DFT results

According to r2SCAN+rVV10, Ba3HfSnSe4S3 (P6_3, #173) has a volumetric mass density of 5.03 g/cm3, an energy above the convex hull of competing phases of 41 meV/atom and an E_coh of 4.88 eV atom⁻¹.